With r²SCAN+D3(BJ), we obtain for Ga2AlBN4 (space group Pmm2) a hole mass (harmonic mean over directions) of 1.490 m_e.
With DFT-PBEsol, we obtain for Mg4NPCl2 (space group I-4m2) (remark: doubtful) a hole mass (harmonic mean over directions) of 0.832 m_e.
With DFT-PBE, we obtain for Al2MoO6 (space group P4_2/mnm) a hole mass (harmonic mean over directions) of 1.816 m_e, a shear modulus (Hill average) of 122.6 GPa, a Young's modulus (Hill average) of 307.2 GPa, an elastic constant C11 of 287.0 GPa and an elastic constant C12 of 170.8 GPa.
Calculations on 4H-SiC (-1.6% biaxial strain in the (0001) plane) with DFT-PBEsol yield a hole mass (harmonic mean over directions) of 0.735 m_e, an energy relative to the unstrained cell of 10.32 meV/atom and a mean in-plane stress, positive in tension of -10.21 GPa. Measurements on unstrained SiC (4H, P63mc) find a hole mass of 1 m_e (density-of-states).